{"compound": "Ag2CdIn2Sn", "space_group": "R3m", "method": "r2SCAN+rVV10", "bulk modulus B [GPa]": 63}
{"compound": "Mg₂ZnO₃", "space_group": "No. 71", "method": "derived from HSE06, and from the study of self-trapping (r2SCAN, with the carrier's self-interaction removed), with any spin-orbit correction", "calculated energy gap, corrected for any spin-orbit coupling, minus the depth of the self-trapped hole (STH) state measured from the VBM [eV]": 3.64}
{"compound": "MgCdZn2O4", "space_group": "Pm", "system": "(010) surface", "method": "r²SCAN", "surface energy per unit area [J m-2]": 1.10}
{"compound": "Fe₂Co₅Al", "space_group": "No. 55", "method": "r²SCAN", "net magnetization [μB per atom]": 1.74}